Task: estimate the r2SCAN result for Au substituting for Mg in SrMg2In9 in P4/mmm (1 in 8).
Answer: atomic volume change ΔΩ/Ω0 0.550 %

Q: What does r2SCAN give for substitutional zirconium on the titanium site in Ti3InN in Pm-3m, no. 221 (4.17% Zr)?
A: The atomic volume change ΔΩ/Ω0 is 1.420 %.

Q: What does r2SCAN give for substitutional manganese on the molybdenum site (next to 8 Mo) in ordered W0.25Mo0.75 in Fm-3m, no. 225 (1 in 24) (remark: doubtful: the k-mesh, or the interpolation on it, may be too coarse)?
A: The atomic volume change ΔΩ/Ω0 is -0.394 %.

Task: estimate the r2SCAN result for substitutional gallium on the zinc site (site 2 of 3) in Sr2Au3Zn4Al in C222, no. 21 (1 in 12).
Answer: atomic volume change ΔΩ/Ω0 0.145 %